Within DFT-r2SCAN, Ru on Li's site in ferroelectric LiNbO3 in R3c is found to have a r_min(Ru–O), charge state q = +4 of 1.93 angstrom, a Ru off-site displacement, q = +4 of 0.17 angstrom, a r_min(Ru–O), charge state q = +3 of 1.97 angstrom, a Ru off-site displacement, q = +3 of 0.20 angstrom, a r_min(Ru–O), charge state q = +2 of 2.02 angstrom and a Ru off-site displacement, q = +2 of 0.26 angstrom.